First-principles data

formula & space group & case & functional & result \\
\hline
MgSnSb2 & I-42d, no. 122 & Mössbauer signal from 121Sb nuclei & r²SCAN+rVV10 & isomer shift against InSb (Sb) 0.28 mm/s; quadrupole coupling (Sb) 14.63 mm/s; field gradient Vzz (Sb) -33.4 ×10²¹ V/m²; field gradient's asymmetry (Sb) 0.66 \\
La6SbAs2Te3 & C2/m, no. 12 & Mössbauer signal from 121Sb nuclei & r²SCAN+rVV10 & isomer shift against InSb (Sb) 1.17 mm/s; quadrupole coupling (Sb) -0.89 mm/s; field gradient Vzz (Sb) 2.03 ×10²¹ V/m²; field gradient's asymmetry (Sb) 0.25 \\
Zr4BiSbAs2 & P-6m2 & 121Sb Mössbauer spectrum & r²SCAN & isomer shift against InSb (Sb) 1.43 mm/s; quadrupole coupling (Sb) 1.80 mm/s; field gradient Vzz (Sb) -4.11 ×10²¹ V/m²; field gradient's asymmetry (Sb) 0.00 \\
Mn3Pt12Sb & P4/mmm, no. 123 & Mössbauer signal from 121Sb nuclei & r²SCAN & isomer shift against InSb (Sb) 0.24 mm/s; quadrupole coupling (Sb) -2.04 mm/s; field gradient Vzz (Sb) 4.66 ×10²¹ V/m²; field gradient's asymmetry (Sb) 0.00 \\
Ba3SbAs & P2_1/c, no. 14 & Mössbauer signal from 121Sb nuclei & r²SCAN+rVV10 & isomer shift against InSb (Sb) 1.13 mm/s; quadrupole coupling (Sb) 1.51 mm/s; field gradient Vzz (Sb) -3.44 ×10²¹ V/m²; field gradient's asymmetry (Sb) 0.64 \\
Hf6In5Sb & Cmmm, no. 65 & Mössbauer signal from 121Sb nuclei & r²SCAN & isomer shift against InSb (Sb) 1.05 mm/s; quadrupole coupling (Sb) 6.07 mm/s; field gradient Vzz (Sb) -13.9 ×10²¹ V/m²; field gradient's asymmetry (Sb) 0.37 \\
SrCuSbOSe2 & P2_1/m, no. 11 & Mössbauer signal from 121Sb nuclei & r²SCAN & isomer shift against InSb (Sb) -5.19 mm/s; quadrupole coupling (Sb) 11.19 mm/s; field gradient Vzz (Sb) -25.5 ×10²¹ V/m²; field gradient's asymmetry (Sb) 0.17 \\
Pd6SnSbTe & I4mm & 121Sb Mössbauer spectrum & r²SCAN & isomer shift against InSb (Sb) -0.16 mm/s; quadrupole coupling (Sb) 8.23 mm/s; field gradient Vzz (Sb) -18.8 ×10²¹ V/m²; field gradient's asymmetry (Sb) 0.00 \\
CaRh4Sb12 & Im-3, no. 204 & Mössbauer signal from 121Sb nuclei & r²SCAN & isomer shift against InSb (Sb) -0.83 mm/s; quadrupole coupling (Sb) 6.06 mm/s; field gradient Vzz (Sb) -13.8 ×10²¹ V/m²; field gradient's asymmetry (Sb) 0.41 \\
ordered Cs2.5Li0.5Sb & P6_3/mmc, no. 194 & Mössbauer signal from 121Sb nuclei & r²SCAN+rVV10 & isomer shift against InSb (Sb) 0.80 mm/s; quadrupole coupling (Sb) 0.14 mm/s; field gradient Vzz (Sb) -0.31 ×10²¹ V/m²; field gradient's asymmetry (Sb) 0.00 \\
AlSbSe4 & C2/m, no. 12 & Mössbauer signal from 121Sb nuclei & r²SCAN+rVV10 & isomer shift against InSb (Sb) 0.95 mm/s; quadrupole coupling (Sb) 2.37 mm/s; field gradient Vzz (Sb) -5.39 ×10²¹ V/m²; field gradient's asymmetry (Sb) 0.26 \\
Ca5Zn2Sb & I4/mcm, no. 140 & Mössbauer signal from 121Sb nuclei & r²SCAN & isomer shift against InSb (Sb) 1.15 mm/s; quadrupole coupling (Sb) -1.72 mm/s; field gradient Vzz (Sb) 3.92 ×10²¹ V/m²; field gradient's asymmetry (Sb) 0.00 \\
Rh2SiSb & Pmc2_1, no. 26 & Mössbauer signal from 121Sb nuclei & r²SCAN & isomer shift against InSb (Sb) 1.55 mm/s; quadrupole coupling (Sb) 4.50 mm/s; field gradient Vzz (Sb) -10.3 ×10²¹ V/m²; field gradient's asymmetry (Sb) 0.85 \\
ZnIrSbO6 & P42nm & 121Sb Mössbauer spectrum & r²SCAN & isomer shift against InSb (Sb) 6.72 mm/s; quadrupole coupling (Sb) -3.13 mm/s; field gradient Vzz (Sb) 7.14 ×10²¹ V/m²; field gradient's asymmetry (Sb) 0.40 \\
BaIn2Sb2 & P6_3/mmc, no. 194 & Mössbauer signal from 121Sb nuclei & r²SCAN+rVV10 & isomer shift against InSb (Sb) 0.60 mm/s; quadrupole coupling (Sb) 5.79 mm/s; field gradient Vzz (Sb) -13.2 ×10²¹ V/m²; field gradient's asymmetry (Sb) 0.00 \\
MnRuRhSb & F-43m, no. 216 & Mössbauer signal from 121Sb nuclei & r²SCAN & isomer shift against InSb (Sb) 3.67 mm/s; quadrupole coupling (Sb) 0.00 mm/s \\